First-principles data

Calculations on V2LaSr2O7 (001) (I4/mmm) with DFT-r2SCAN yield an electron work function of 1.76 eV.

With r2SCAN+rVV10, we obtain for K3SbSeS3 (R3c) a G-modulus of 6 GPa and an elastic modulus (E) of 17 GPa.

With DFT-HSE06, we obtain for ordered Cd0.8Zn0.2O (R3m) a ΔEf of -1.07 eV per atom.

With r2SCAN+U, we obtain for TiCuO3 (P-1) (remark: without LO-TO splitting) an ω_max(Γ) of 735 cm⁻¹.

Calculations on Ti5Si2C3 MAX phase with DFT-PBEsol yield a G-modulus of 143 GPa and an elastic modulus (E) of 342 GPa.

Calculations on Si3Te5S (P21/c) with DFT-r2SCAN yield a net spin moment of 0.00 μ_B/atom.

Calculations on BiCO3F (Amm2) with DFT-HSE06 yield a calculated smallest valence-to-conduction band separation at the same k-point of 5.79 eV.

As measured, CO2 (solid, Pa-3) has a density of 1595.2 kg/m³ (173.15 K, solid at equilibrium with its vapour). With rev-vdW-DF2, we obtain for CO2 phase III a crystallographic density Dx of 1.64 g/cm3 and a formation energy with respect to competing phases of 7 meV atom⁻¹.